Ag at the Σ5 (210)[001] symmetric tilt grain boundary in fcc Rh, substituting for Rh 2.8 Å from the boundary plane, one solute atom per 0.81 nm² / r2SCAN (remark: this method missed its lab check) / impurity segregation energy with respect to the substitutional position in bulk Rh (negative = attractive): -0.09 eV